Task: estimate the G0W0 from r2SCAN result for orthorhombic Th₅SnO₁₂ [#29].
Answer: calculated excess of the least direct gap over the band gap by G0W0, before the exciton 0.24 eV

Task: estimate the G0W0 from r2SCAN result for CaHgTi2O6 [R3].
Answer: calculated excess of the least direct gap over the band gap by G0W0, before the exciton 0.00 eV

Task: estimate the G0W0 from r2SCAN result for rhombohedral lutetium(III) oxide (Lu₂O₃) [#167].
Answer: calculated excess of the least direct gap over the band gap by G0W0, before the exciton 0.00 eV

Q: What does G0W0 from r2SCAN give for monoclinic NiAs₂S₄ [#14]?
A: The calculated excess of the least direct gap over the band gap by G0W0, before the exciton is 0.17 eV.

Task: estimate the G0W0 from r2SCAN result for triclinic As₂Cl₅ [#2].
Answer: calculated excess of the least direct gap over the band gap by G0W0, before the exciton 0.03 eV

Task: estimate the G0W0 from r2SCAN result for trigonal AcGaN₂ [#152].
Answer: calculated excess of the least direct gap over the band gap by G0W0, before the exciton 0.24 eV

Q: What does G0W0 from r2SCAN give for Pb4Lu2O7 [Iba2]?
A: The calculated excess of the least direct gap over the band gap by G0W0, before the exciton is 0.06 eV.

Q: What does G0W0 from r2SCAN give for tetragonal ZnBe₃Se₄ [#121]?
A: The calculated excess of the least direct gap over the band gap by G0W0, before the exciton is 0.00 eV.

Task: estimate the G0W0 from r2SCAN result for ilmenite-type TiSnO₃ [#148].
Answer: calculated excess of the least direct gap over the band gap by G0W0, before the exciton 0.45 eV

Task: estimate the G0W0 from r2SCAN result for monoclinic YSbO₄ [#15].
Answer: calculated excess of the least direct gap over the band gap by G0W0, before the exciton 0.11 eV

Q: What does G0W0 from r2SCAN give for cubic SrHg₃Ti₄O₁₂ [#204]?
A: The calculated excess of the least direct gap over the band gap by G0W0, before the exciton is 0.00 eV.

Q: What does G0W0 from r2SCAN give for orthorhombic BeScAlTiO₆ [#33]?
A: The calculated excess of the least direct gap over the band gap by G0W0, before the exciton is 0.00 eV.

Task: estimate the G0W0 from r2SCAN result for cubic boron monoarsenide [#216].
Answer: calculated excess of the least direct gap over the band gap by G0W0, before the exciton 2.22 eV